vdW-DF-cx run on KTl3F4 in P4mm finished: net magnetization = 0.0 μ_B/atom
r2SCAN run on Li5Pd4 in P-3m1 finished: net magnetization = 0.0 μ_B/atom
HSE06 run on Li5VOF5 in P4/mmm finished: net magnetization = 0.0 μ_B/atom
rev-vdW-DF2 run on tetragonal CsAuCl3 perovskite in I4/mmm finished: net magnetization = 0.0 μ_B/atom
r2SCAN run on Ag3CuS2 in I4_1/amd finished: net magnetization = 0.0 μ_B/atom
r2SCAN run on thallium cadmium trifluoride in Pm-3m finished: net magnetization = 0.0 μ_B/atom
vdW-DF3-opt2 run on AgTaS3 in Cmcm finished: net magnetization = 0.0 μ_B/atom
HSE06 run on gallium antimonate in P-42_1m finished: net magnetization = 0.0 μ_B/atom
PBE run on Na2ZnSb4 in I-42d finished: net magnetization = 0.0 μ_B/atom
r2SCAN run on Zn3Ga2Se6 in R3 finished: net magnetization = 0.0 μ_B/atom
r2SCAN run on NaPbScS3 in Imm2 finished: net magnetization = 0.0 μ_B/atom
r2SCAN run on SrAg2Br4 in I4/mmm finished: net magnetization = 0.0 μ_B/atom
r2SCAN run on CaAlB4 in Cmmm finished: net magnetization = 0.0 μ_B/atom
r2SCAN+rVV10 run on LuAgCd3Se5 in P3m1 finished: net magnetization = 0.0 μ_B/atom
r2SCAN+rVV10 run on Cs2HgPdCl6 in I4/mmm finished: net magnetization = 0.0 μ_B/atom
r2SCAN run on LiMgN in F-43m finished: net magnetization = 0.0 μ_B/atom
PBEsol run on BaYTe2 in P6_3/mmc finished: net magnetization = 0.0 μ_B/atom
r2SCAN run on LaAuGa in I4_1md finished: net magnetization = 0.0 μ_B/atom
r2SCAN run on HoCuAs2 in P4/nmm (remark: 4f moments left out) finished: net magnetization = 0.0 μ_B/atom
r2SCAN run on Zn2HfO(PO4)2 in I4cm finished: net magnetization = 0.0 μ_B/atom
r2SCAN+rVV10 run on KCu4P2 in P6_3/mmc finished: net magnetization = 0.0 μ_B/atom
PBE run on MnPdAs in F-43m finished: net magnetization = 1.4 μ_B/atom
r2SCAN+rVV10 run on TlNbI6 in R-3 finished: net magnetization = 0.0 μ_B/atom
r2SCAN+rVV10 run on NaSr2Sn3 in Cmcm finished: net magnetization = 0.0 μ_B/atom
r2SCAN+rVV10 run on SrZrAs in I4/mmm finished: net magnetization = 0.0 μ_B/atom
r2SCAN+rVV10 run on Tl3IBr2 in Cmcm finished: net magnetization = 0.0 μ_B/atom
r2SCAN+rVV10 run on Nb4NiP in I422 finished: net magnetization = 0.0 μ_B/atom
r2SCAN+rVV10 run on Li4OsH6 in R-3c finished: net magnetization = 0.0 μ_B/atom
r2SCAN run on Ti8Nb2Al2Sn3 in P-6m2 (remark: the magnetic order is undecided) finished: net magnetization = 0.0 μ_B/atom
r2SCAN run on Lu3(BO3)(CO3)3 in R3c finished: net magnetization = 0.0 μ_B/atom
r2SCAN run on ScNb4GaSi2 in C2/m finished: net magnetization = 0.0 μ_B/atom
r2SCAN run on TaVN2 in P-6 (remark: the magnetic order is undecided) finished: net magnetization = 0.0 μ_B/atom